Simulation summary

- monoclinic CoMg₄ (space group C2/c, #15), (001) face, 3.9 Å slab: rMS-RPBEl calculated band gap 0.00 eV